PbZrMg<sub>2</sub>O<sub>6</sub> in R3, rhombohedral / MACE-MPA-0 (machine-learned potential) / average volume per atom: 12 A^3/atom
C11b AlCr<sub>2</sub>, +2% uniaxial deformation along [100] / PBEsol / average volume per atom: 12 A^3/atom
MoSSe in Pm, monoclinic / rev-vdW-DF2 / average volume per atom: 19 A^3/atom
W5Al in C2/m / BEEF-vdW / average volume per atom: 16 A^3/atom
Hf2B3 in Cmcm / MS-PBEl / average volume per atom: 11 A^3/atom
Hf2NbSe3Te3 in P3m1, +2% biaxial strain in the (0001) plane / r2SCAN+rVV10 / average volume per atom: 27 A^3/atom
Pd8Ni3Pt in P1 / PET-OMat-S (machine-learned potential) / average volume per atom: 14 A^3/atom
Ti2V2C3 in R3m / MS0 / average volume per atom: 11 A^3/atom